Within WC, tetragonal LiCd2GaS4 in I-42m is found to have an electron effective mass m* of 0.20 m_e.
Sr3Sc2O5Te in P4/mmm was studied in SCAN, where its electron effective mass m* equals 0.47 m_e.
Hg2Cd3S4Se in I-4m2 was studied in DFT-LDA (remark: doubtful: the gap is so narrow that the bands may be inverted), where its electron effective mass m* equals 0.03 m_e.
trigonal LaSnSbO6 in P-31m was studied in TM, where its electron effective mass m* equals 0.53 m_e.